DFT results

- CdGa2O2 (P21/c): r2SCAN+rVV10 volume per atom 15.7 Å³/atom
- In2Si (Fm-3m): r2SCAN volume per atom 25.2 Å³/atom
- CBi2 (Pc): r2SCAN+rVV10 volume per atom 26.2 Å³/atom
- YCo2Cu3 (Pmma): r2SCAN volume per atom 14.3 Å³/atom
- Nb2V3Sb4 (C2/m): r2SCAN volume per atom 20.3 Å³/atom
- BaCoZnAs2 (I-4m2): r2SCAN volume per atom 22.2 Å³/atom
- BiCuO2 (R-3m): r2SCAN+rVV10 volume per atom 17.0 Å³/atom
- Th3SeS2 (P-6m2): r2SCAN volume per atom 25.5 Å³/atom
- YPd3Bi3 (P63mc): r2SCAN+rVV10 volume per atom 23.1 Å³/atom
- InWN3 (Pnma): r2SCAN volume per atom 13.5 Å³/atom
- BeGeN2 (Pmc21): r2SCAN volume per atom 9.2 Å³/atom
- SrPrMn2O5F (P21): r2SCAN volume per atom 12.1 Å³/atom